We ran r2SCAN meta-GGA on the (110) surface of TiNbPdZn (P4mm) (7.9 Å film) and found that its computed band gap is 0.00 eV.
When a (100) slab of tetragonal LaRhPdSi<sub>2</sub> (I-4m2, No. 119) (6.2 Å film) is calculated with AM05, the computed band gap is 0.00 eV.
We ran HSEsol on the (110) surface of BaPdS2 (Cmcm) (11.3 Å film) and found that its computed band gap is 1.65 eV.
When La3Fe2N3P2 (I4/mmm) is calculated with r2SCAN meta-GGA, the computed band gap is 0.00 eV.
When orthorhombic ScCuGa<sub>2</sub> (Cmcm, No. 63) is calculated with HSE06 hybrid DFT, the computed band gap is 0.00 eV.
When the (11-20) surface of Cd2Zn3S2Te3 (R3m) (6.3 Å film) is calculated with HSE06 hybrid DFT, the computed band gap is 2.51 eV.
We ran PBEsol+D3 on a (11-20) slab of rhombohedral Ba<sub>2</sub>SeTe (R-3m, No. 166) (4.8 Å film) and found that its computed band gap is 3.09 eV.
When the (10-10) surface of CoAuCuSn3 (P-3m1) (3.5 Å film) is calculated with PBEsol+DMFT, the computed band gap is 0.00 eV.
We ran HSE06 hybrid DFT on orthorhombic Au<sub>4</sub>LiPd<sub>2</sub> (Immm, No. 71) and found that its computed band gap is 0.00 eV.
We ran evGW0@r2SCAN on cubic SrCaSi (F-43m, No. 216) and found that its computed band gap is 1.16 eV.
Measurements on bulk TiO2 (brookite, Pbca) find a band gap of 3.0 eV. We ran DFT (PBEsol) on a (010) slab of brookite TiO<sub>2</sub> (Pbca, No. 61) (13.8 Å film) and found that its computed band gap is 2.31 eV.
We ran DFT (PBEsol) on a thin (110)-oriented layer of Ir<sub>4</sub>Rh<sub>4</sub>Ni (about 11 Å thick (on the ordered crystal's own axes), with Pd for the outermost Ir) and found that its computed band gap is 0.00 eV.
We ran r2SCAN meta-GGA on a (100) slab of tetragonal HfCoSi (I4/mmm, No. 139) (5.5 Å film) and found that its computed band gap is 0.00 eV.
We ran DFT (PBEsol) on the (11-20) surface of La6Ag2Zn (P-3m1) (10.9 Å film) and found that its computed band gap is 0.00 eV.
When orthorhombic Ag<sub>5</sub>CuAu<sub>2</sub> (Pmm2, No. 25) is calculated with r2SCAN meta-GGA, the computed band gap is 0.00 eV.
When a (10-10) slab of trigonal Y<sub>2</sub>Pt<sub>4</sub>InAl (P-3m1, No. 164) (7.7 Å film) is calculated with HSE06 hybrid DFT, the computed band gap is 0.00 eV.